{"formula": "α-cristobalite SiO2(101) with 4.9 single silanols per nm²", "case": "W atom (in Cl3HW; bonded to H and 3 Cl, and to 2 O of the surface) of the adsorbed product of the step O-WCl4* + AlHMe2 → O-WHCl3* + AlMe2Cl (earlier: WCl5 binds at O-H and loses Cl as HCl), coverage 0.61 per nm²", "xc": "PBEsol ΔSCF on r2SCAN+rVV10 geometries", "remark": "not checked against measurements; the product may have lower forms; less sure, as electrons probably drifted into a level that the hole pulls down; about the mean of a spin-split line; less sure for a transition metal in a compound", "W 4f7/2 BE shift from W with 6 bonded F neighbors in WF₆ vapor [eV]": -5.14}
{"formula": "zincblende InAs", "case": "point defect Znᵢ, charge +2", "xc": "DFT (r2SCAN)", "remark": "the host's gap nearly or wholly closes in this functional", "on-site force constant of Zn along the softest direction [eV/Å²]": 3.1, "middle eigenvalue of the on-site force-constant matrix of Zn [eV/Å²]": 3.2, "on-site IFC of Zn (stiffest axis) [eV/Å²]": 3.2}